Simulation summary

[r2SCAN] GaAl3N3P [Amm2, no. 38]: calculated band gap = 0.00 eV
[r2SCAN] SnGe7C2 [I-4m2]: calculated band gap = 0.00 eV
[HSE06] thortveitite-type cadmium pyrovanadate: calculated band gap = 3.92 eV
[AM05] TaWCo4 [Cmmm]: calculated band gap = 0.00 eV